{"formula": "interstitial carbon impurity at the 104° asymmetrical (2 -3 5)/(-1 0 -1) boundary in NiSi (MnP prototype)", "case": "site at rank 1 of 147 in descending stability according to a machine-learned interatomic potential, solute atoms per area 0.79 nm⁻²", "xc": "r²SCAN", "remark": "may depend on the cell's size", "shortest C-Si distance [Å]": 1.84, "Bader charge of the C solute [e]": -2.67, "Voronoi volume of the C solute [Å³]": 9.7}
{"formula": "clean (0001) surface of cobalt", "case": "reaction CoCp2 → Co(C5H5)* + C5H5* (CoCp2 = bis(cyclopentadienyl)cobalt) at a full inhibitor layer of acetylacetone (enol) (bound by Hacac → C5H7O2* + ½ H2; 2.7 per nm²), supercell area 1.47 nm², p_gas = 10 Pa", "xc": "transition-state theory on r²SCAN+rVV10", "remark": "not checked against measurements; a structure isn't fully relaxed; a surface atom is drawn up, over an unknown barrier; from a constrained structure, not a true saddle; the final products' energy is unknown; the inhibitors move aside, over an unknown barrier; with estimated vibrations", "log10 of the net rate per site in s⁻¹, ignoring competing reactions (150 °C)": -49.9, "log10 of the net rate per site in s⁻¹, ignoring competing reactions (250 °C)": -40.6, "log10 of the net rate per site in s⁻¹, ignoring competing reactions (350 °C)": -34.3}
{"formula": "HfZrO4", "sg": "P-1", "case": "interstitial N, an ordered alloy", "xc": "r²SCAN", "Bader charge of the N atom (defect charge +3) [e]": 0.49, "Bader charge of the N atom (defect charge +2) [e]": 0.18, "Bader charge of the N atom (defect charge +1) [e]": -0.17, "Bader charge of the N atom (defect charge -1) [e]": -0.91}
{"formula": "an O vacancy in amorphous Ga-Zn oxide (Ga:Zn = 1:1)", "case": "162-atom sample no. 8", "xc": "HSE06 + transition-state theory with r²SCAN prefactors", "remark": "a learned potential made the glass; not checked against measurements", "activation energy of the defect's diffusivity (charge +2, 100 to 400 °C) [eV]": 2.27, "log10 of the diffusivity's Arrhenius prefactor in cm²/s (charge +2, 100 to 400 °C)": 0.3}
{"formula": "gas-phase reaction Te(SH)2 → Te(SH) + SH", "xc": "r²SCAN-D4//PBE0-D3(BJ)", "remark": "not checked against measurements", "bond dissociation enthalpy at 298 K [kJ/mol]": 214.1}
{"formula": "hydroxylated monoclinic ZrO2(-111), with 4.5 bridging OH per nm², after adsorbing 6.0 HCl per nm²", "case": "reaction HCl(g) → HCl(surface, split or whole), 1.33 nm² cell", "xc": "r²SCAN+rVV10", "remark": "not checked against measurements; a rebuilt layer, which a real surface needn't reach", "mean reaction energy (from zero up to this coverage) [eV]": -1.34, "mean reaction energy (from 4.5 per nm² up to this coverage) [eV]": -0.49}
{"formula": "CoCl2 bulk phase", "sg": "R-3m", "case": "etch reaction CoCl2(s) + Hhfac(g) → CoCl(hfac)(g) + HCl(g)", "xc": "RPBE//r²SCAN+rVV10", "remark": "only r2SCAN+rVV10 has a lab check's verdict", "overall reaction energy per atom removed [eV]": 0.64}
{"formula": "Mg1 O1", "sg": "Fm-3m", "case": "nearest-neighbor N(O)–B(Mg) pair, energetically preferred configuration in each charge state", "xc": "HSE06", "remark": "not checked against measurements", "change in formation energy at a hydrostatic volume change of -1.5% (charge 0) [meV]": 46, "change in formation energy at a hydrostatic volume change of +1.5% (charge 0) [meV]": -51, "change in formation energy at -2% biaxial strain in the (001) plane in the most favourable orientation (charge 0) [meV]": 39, "change in formation energy at +2% biaxial strain in the (001) plane in the most favourable orientation (charge 0) [meV]": -151, "change in formation energy at -1% strain under uniaxial stress along [110] in the most favourable orientation (charge 0) [meV]": -17, "change in formation energy at +1% strain under uniaxial stress along [110] in the most favourable orientation (charge 0) [meV]": -54}